Calculated properties

## CoSi2 in Fm-3m, cleavage along a (111) plane doped with C at Si sites, fluorite prototype, 2.05 C/nm² or 1 per 4 primitive cells in the plane, uncharged cell, cleavage between planes with d = 1.53 Å, Si outermost on both fracture surfaces
DFT (r2SCAN) results
remark: not checked against measurements; r2SCAN probably overstates the clean faces' magnetism
change in unrelaxed cleavage energy per C atom with respect to the pristine crystal: 0.27 eV
peak tensile stress in unrelaxed cleavage: 31.6 GPa
relative change in peak traction with respect to the pure crystal: 2.8 %